MgZn2-type ScTc2 | DFT (PBEsol) | phonon-limited resistivity at 300 K: 75.7 μΩ cm
CeOsPN (No. 129) | r2SCAN meta-GGA | phonon-limited resistivity at 300 K: 28.4 μΩ cm
Li2MgPb (Fm-3m) | DFT (PBEsol) | phonon-limited resistivity at 300 K: 18.2 μΩ cm
Pd5HgP (No. 123) | DFT (PBEsol) | phonon-limited resistivity at 300 K: 10.5 μΩ cm
antiperovskite Sc3InN (Pm-3m) | r2SCAN meta-GGA | phonon-limited resistivity at 300 K: 21.5 μΩ cm
LaTiSi3 (P63/mmc) | DFT (PBEsol) | phonon-limited resistivity at 300 K: 25.7 μΩ cm
YNi3Be2 (No. 191) | DFT (PBEsol) | phonon-limited resistivity at 300 K: 11.7 μΩ cm
Zr3SiC2 (P63/mmc) | r2SCAN meta-GGA | phonon-limited resistivity at 300 K: 31.9 μΩ cm
BaAuSi (No. 187) | r2SCAN meta-GGA | phonon-limited resistivity at 300 K: 39.2 μΩ cm
LiCuH3 (No. 221) | r2SCAN meta-GGA | phonon-limited resistivity at 300 K: 12.6 μΩ cm
HfVSi (No. 129) | DFT (PBEsol) | phonon-limited resistivity at 300 K: 17.4 μΩ cm
InTe (No. 225) | r2SCAN meta-GGA | phonon-limited resistivity at 300 K: 24.7 μΩ cm
LaNiC2 (Amm2) | r2SCAN meta-GGA | phonon-limited resistivity at 300 K: 79.2 μΩ cm
antiperovskite Lu3InN (No. 221) | r2SCAN meta-GGA | phonon-limited resistivity at 300 K: 22.9 μΩ cm
LiAu3 (No. 194) | r2SCAN meta-GGA | phonon-limited resistivity at 300 K: 5.3 μΩ cm
K2Cd2GeAs (No. 99) | r2SCAN meta-GGA | phonon-limited resistivity at 300 K: 27.6 μΩ cm
Li2Ir (P6/mmm) | r2SCAN meta-GGA | phonon-limited resistivity at 300 K: 2.9 μΩ cm
ThNiAl (P-62m) | DFT (PBEsol) | phonon-limited resistivity at 300 K: 52.0 μΩ cm
CaRu2P2 (No. 139) | DFT (PBEsol) | phonon-limited resistivity at 300 K: 15.6 μΩ cm
Pt5InP (No. 123) | DFT (PBEsol) | phonon-limited resistivity at 300 K: 15.9 μΩ cm
CsRh2P2 (No. 139) | r2SCAN meta-GGA | phonon-limited resistivity at 300 K: 19.9 μΩ cm
ScMgH4 (No. 123) | DFT (PBEsol) | phonon-limited resistivity at 300 K: 16.4 μΩ cm
HoNiSi3 (No. 65) | r2SCAN meta-GGA | phonon-limited resistivity at 300 K: 26.8 μΩ cm
Lu2GeTe (R-3m) | DFT (PBEsol) | phonon-limited resistivity at 300 K: 23.4 μΩ cm
Mg2PtSi (P63/mmc) | r2SCAN meta-GGA | phonon-limited resistivity at 300 K: 12.7 μΩ cm
Sc3AuBe3Si2 (No. 189) | DFT (PBEsol) | phonon-limited resistivity at 300 K: 17.2 μΩ cm
Li3CoNi3Al7 (R3m) | DFT (PBEsol) | phonon-limited resistivity at 300 K: 9.8 μΩ cm
Pt3CdIn2 (No. 191) | r2SCAN meta-GGA | phonon-limited resistivity at 300 K: 10.5 μΩ cm
V2C (No. 58) | DFT (PBEsol) | phonon-limited resistivity at 300 K: 29.8 μΩ cm
ScTi2N3 (No. 164) | r2SCAN meta-GGA | phonon-limited resistivity at 300 K: 27.4 μΩ cm
CaMg2Pd (No. 63) | DFT (PBEsol) | phonon-limited resistivity at 300 K: 9.9 μΩ cm
K2Cu3S3 (No. 189) | r2SCAN meta-GGA | phonon-limited resistivity at 300 K: 28.8 μΩ cm